First-principles data

Within r2SCAN+rVV10, Si(111), with one H on each top Si atom, after replacing 2.6 H per nm² by I (1.15 nm² cell) (remark: this method missed its lab check on level shifts) is found to have a highest occupied level of the slab (relative to vacuum) of -5.32 eV and a lowest unoccupied level of the slab (relative to vacuum) of -4.03 eV.